First-principles data

[PET-OMat-S (machine-learned potential)] TiPd6Ge3Si3 (space group P-6m2) (remark: without LO-TO splitting): highest zone-center phonon frequency = 369 cm⁻¹
[PBE+U] Ni3MoF12 (nickel molybdenum fluoride) (space group I4/mmm, no. 139): net magnetic moment = 0.02 μB per atom
[MACE-MPA-0 (machine-learned potential)] Li4CaZnSn2 (space group R-3m): volume = 20.0 Å³ per atom
[LDA] ordered Mg0.5Zn0.5S0.5Se0.5 (space group P3m1, no. 156): lattice constant a = 3.938 Å, lattice constant c = 13.01 Å, density = 3.816 g/cm³, mean distance to the nearest neighbour = 2.377 Å